With r²SCAN with HSE06 band edges, we obtain for interstitial H in reidite (ZrSiO4) (I41/a) (in the growth that favours it most) a formation energy with Fermi level in mid gap of 1.54 eV.
With r²SCAN with HSE06 band edges, we obtain for S on P's site in IrPTe (Pbca) (in the growth that favours it most) a formation energy with Fermi level in mid gap of 0.84 eV.
With r²SCAN with HSE06 band edges, we obtain for interstitial zinc in α-quartz silicon dioxide (growth conditions most conducive to defect formation) (remark: further charges may be stable) a formation energy with Fermi level in mid gap of 2.76 eV.
Calculations on interstitial gold in gallium(III) nitride (GaN) (growth conditions most conducive to defect formation) with r²SCAN with HSE06 band edges (remark: further charges may be stable) yield a formation energy with Fermi level in mid gap of 7.53 eV.
With r²SCAN with HSE06 band edges, we obtain for interstitial H in CaSeO4 (I41/a) (in equilibrium with the phases into which the crystal would decompose) a formation energy with Fermi level in mid gap of 1.44 eV.
Calculations on S vacancy in La2SnS5 (Pbam) (site 4g at 0.19 0.07 0, in the growth that favours it most) with r²SCAN with HSE06 band edges (remark: further charges may be stable) yield a formation energy with Fermi level in mid gap of 0.01 eV.
With r²SCAN with HSE06 band edges, we obtain for a vacancy on the oxygen sublattice in moskvinite KNa2YSi6O15 (Wyckoff position 8h (0, 0.12, 0.41), at the chemical potential limit most favourable to the defect) (remark: further charges may be stable) a formation energy with Fermi level in mid gap of 1.19 eV.
With r²SCAN with HSE06 band edges, we obtain for a holmium dopant on a calcium site in BaCaGa4O8 (Imm2) (growth conditions most conducive to defect formation) a formation energy with Fermi level in mid gap of -0.84 eV.